First-principles data

At the r2SCAN level, Ir5InGa4 [P4/mmm] shows an electronic DOS at the Fermi energy of 0.28 per eV per atom.
At the r²SCAN+rVV10 level, TlCs2TeSe [#11] shows an electronic DOS at the Fermi energy of 0.13 per eV per atom.
At the r2SCAN level, intermetallic WNi14Zn [#123] shows an electronic DOS at the Fermi energy of 0.92 per eV per atom.
At the r2SCAN level, Sc2GaC [P63/mmc] shows an electronic DOS at the Fermi energy of 0.56 per eV per atom.
At the r²SCAN+rVV10 level, intermetallic PdBi3 [#204] shows an electronic DOS at the Fermi energy of 0.51 per eV per atom.
According to r2SCAN, intermetallic Ta3NbFe2 [#123] has an electronic DOS at the Fermi energy of 0.69 per eV per atom.
At the r²SCAN+rVV10 level, ZrTeS [Pm] shows an electronic DOS at the Fermi energy of 0.50 per eV per atom.
According to r2SCAN, intermetallic Zr6MoRh5 [#65] has an electronic DOS at the Fermi energy of 0.65 per eV per atom.
According to r²SCAN+U, Ba3Ti2NbO9 (barium titanium niobium oxide) [#164] has an electronic DOS at the Fermi energy of 0.17 per eV per atom.
According to r2SCAN, URu4B4 (uranium ruthenium boride) [#142] has an electronic DOS at the Fermi energy of 0.056 per eV per atom.
According to r2SCAN, Sc6Si2PSe3 [#12] has an electronic DOS at the Fermi energy of 0.21 per eV per atom.
According to r2SCAN, Ca5Pt [Pnma] has an electronic DOS at the Fermi energy of 0.77 per eV per atom.
According to r2SCAN, intermetallic La3Rh2Al4 [#12] has an electronic DOS at the Fermi energy of 0.67 per eV per atom.
According to r2SCAN, Bi6NbO12 [R-3] has an electronic DOS at the Fermi energy of 0.50 per eV per atom.
According to r²SCAN+rVV10, SnZrSe3S [#31] has an electronic DOS at the Fermi energy of 0.11 per eV per atom.
At the r2SCAN level, YScPd2 [P4/mmm] shows an electronic DOS at the Fermi energy of 0.61 per eV per atom.
According to r2SCAN, CrMnFeAl [R3m] has an electronic DOS at the Fermi energy of 0.48 per eV per atom.
According to r²SCAN+U, KCoTc2O8 (potassium cobalt technetium oxide) [#147] has an electronic DOS at the Fermi energy of 0.41 per eV per atom.
At the r2SCAN level, La8ZnSi2 (lanthanum zinc silicide) [#12] shows an electronic DOS at the Fermi energy of 1.00 per eV per atom.
At the r²SCAN+rVV10 level, CsFePuS3 [P21/m] shows an electronic DOS at the Fermi energy of 0.12 per eV per atom.
At the r2SCAN level, Sc3MgN (scandium magnesium nitride) [#8] shows an electronic DOS at the Fermi energy of 0.67 per eV per atom.
According to r2SCAN, intermetallic BaPdPtGa5 [#44] has an electronic DOS at the Fermi energy of 0.28 per eV per atom.
According to r2SCAN, BaCa2Mg2 [P4/mbm] has an electronic DOS at the Fermi energy of 0.90 per eV per atom.
At the r2SCAN level, intermetallic CaMgAu4Sn2 [#166] shows an electronic DOS at the Fermi energy of 0.30 per eV per atom.
At the r2SCAN level, Ba2Ni3Ge2 (barium nickel germanide) [#51] shows an electronic DOS at the Fermi energy of 0.61 per eV per atom.
According to r2SCAN, intermetallic Pd4Cu3Sn [#123] has an electronic DOS at the Fermi energy of 0.28 per eV per atom.
According to r2SCAN, intermetallic LaMnPt2 [#166] has an electronic DOS at the Fermi energy of 0.36 per eV per atom.
According to r2SCAN, intermetallic Ba3In4Sn2 [#12] has an electronic DOS at the Fermi energy of 0.34 per eV per atom.
At the r2SCAN level, intermetallic TiIrPtGa [#119] shows an electronic DOS at the Fermi energy of 0.11 per eV per atom.
At the r2SCAN level, intermetallic Zr2TaMo3 [#166] shows an electronic DOS at the Fermi energy of 0.60 per eV per atom.
At the r²SCAN+rVV10 level, Sn4SbAsSe2 [#10] shows an electronic DOS at the Fermi energy of 0.57 per eV per atom.
According to r2SCAN, intermetallic Zr3Ni2PdZn3 [#189] has an electronic DOS at the Fermi energy of 0.64 per eV per atom.